First-principles data

Q: What does r²SCAN give for the C1 Ca1 O3 (10-1) surface [P-1] (2 O termination above C, from the bulk band edges)?
A: The electron affinity is 1.21 eV.

Q: What does r²SCAN give for the (10-10) surface of BaSr2O3 [P-3m1] (ending in half a plane of BaO over SrO, from the bulk band edges)?
A: The electron affinity is 0.60 eV.

Task: estimate the r²SCAN result for the Cu1 K1 S4 Tb2 (001) surface [Cmcm] (KCuS termination above S, from the bulk band edges) (remark: 4f levels left out).
Answer: electron affinity 3.24 eV

Q: What does r²SCAN give for the B2 S6 Sr3 (110) surface [C2/c] (Sr termination above S, from the bulk band edges)?
A: The electron affinity is 1.89 eV.

Q: What does r2SCAN+rVV10 give for the Cs3Bi2Br9 perovskite (10-10) surface (2 Br termination above CsBiBr, 2 Br and CsBiBr, from the bulk band edges)?
A: The electron affinity is 3.53 eV.

Task: estimate the r²SCAN result for the (011) surface of KNH2SO3 [Pbcm] (ending in H over N, H (out of HO), O (out of HO), O, S, O and 2 K, from the bulk band edges).
Answer: electron affinity 0.33 eV

In experiments on Ge1 Te1 (R3m), the electron affinity is 4.2 eV (2e+20 carriers per cm³, from Al-Al2O3-Ge1 Te1 junction, tunnelling).
Task: estimate the HSE06 result for the Ge1 Te1 (100) surface [Pnma] (Ge termination above Te, from the bulk band edges).
Answer: electron affinity 3.94 eV

Q: What does HSE06 give for the K1 Nd1 O8 W2 (11-1) surface [C2/m] (O termination above O, from the bulk band edges) (remark: 4f levels left out)?
A: The electron affinity is 3.03 eV.

Task: estimate the r²SCAN result for the Cd1 Hg1 Mg2 S4 (102) surface [I-42m] (Cd1 Hg1 Mg2 S4 termination above Cd1 Hg1 Mg2 S4, from the bulk band edges).
Answer: electron affinity 4.36 eV

Q: What does r2SCAN+U give for the Co1 O4 Sb2 (210) surface [P4_2/m] (2 O (out of SbO2) termination above Sb (out of SbO2), Sb (out of SbO2), O, O (out of SbO2) and 2 Co, from the bulk band edges)?
A: The electron affinity is 3.92 eV.

Q: What does r2SCAN+rVV10 give for the Au1 Sb1 Te1 (001) surface [C2/c] (Te termination above Au, from the bulk band edges)?
A: The electron affinity is 5.18 eV.

Task: estimate the r²SCAN result for the Al1 La3 Mg1 S7 (10-10) surface [P6_3] (S termination above S and La, from the bulk band edges).
Answer: electron affinity 3.34 eV